We ran r²SCAN+U on TiNb2O4 (space group P1) and found that its heat of formation is -2.71 eV/atom. We ran DFT-r2SCAN on Gd3In5O12 (space group R-3) and found that its heat of formation is -2.52 eV/atom. When TiMoO4F2 (space group P1) is calculated with r²SCAN+rVV10, the heat of formation is -2.81 eV/atom. When LaNi2Au3Sb4 (space group Pc) is calculated with r²SCAN+rVV10, the heat of formation is -0.40 eV/atom. When K4LiTi5F20 (space group Cmmm) is calculated with r²SCAN+U, the heat of formation is -3.50 eV/atom. We ran r²SCAN+rVV10 on HfGeF8 (space group Pmma) and found that its heat of formation is -3.31 eV/atom. When Pd5C3Bi (space group C2) is calculated with r²SCAN+rVV10, the heat of formation is -0.11 eV/atom. When WCuSi (space group P-3m1) is calculated with DFT-r2SCAN, the heat of formation is 0.18 eV/atom. We ran r²SCAN+rVV10 on Mg3SbP (space group R3m) and found that its heat of formation is -0.62 eV/atom. When Al2BN3 (space group R3m) is calculated with DFT-r2SCAN, the heat of formation is -1.22 eV/atom. When GaGeO3 (space group P-31m) (no spin) is calculated with DFT-r2SCAN, the heat of formation is -1.82 eV/atom. We ran r²SCAN+U on NaCo(CO3)2 (space group R-3) and found that its heat of formation is -1.58 eV/atom. We ran DFT-r2SCAN on NbGe5 (space group P2/c) and found that its heat of formation is -0.03 eV/atom. When NbPTe3Se (space group P1) is calculated with r²SCAN+rVV10, the heat of formation is -0.37 eV/atom. We ran DFT-r2SCAN on Y2Co3Ru (space group R-3m) (spin polarization neglected) and found that its heat of formation is -0.02 eV/atom. When Sc4ZrO2N4 (space group C2/m) is calculated with DFT-r2SCAN, the heat of formation is -2.54 eV/atom. When ZnCrF4 (space group P21/c) is calculated with r²SCAN+U, the heat of formation is -2.63 eV/atom. We ran r²SCAN+D4 on antimony arsenide (space group C2/m) and found that its heat of formation is 0.02 eV/atom. When Ba3YInSb4 (space group Pnnm) is calculated with DFT-HSE06, the heat of formation is -1.09 eV/atom. When MgNiAl2O6 (space group R-3) is calculated with DFT-r2SCAN, the heat of formation is -2.45 eV/atom. When BaB5O7N (space group P2_1) is calculated with r²SCANh, the heat of formation is -2.60 eV/atom. When Th3IrO4H5 (space group P4/mmm) is calculated with r²SCAN+rVV10, the heat of formation is -2.20 eV/atom. When ilmenite-type cobalt titanium trioxide is calculated with r²SCAN+U, the heat of formation is -2.51 eV/atom. When CoTiO3 (R-3) is measured, the formation enthalpy is -1207.5 kJ/mol, or -2.503 eV/atom (trigonal, 298 K). When Y2FeSn4 (space group Amm2) is calculated with DFT-r2SCAN, the heat of formation is -0.43 eV/atom.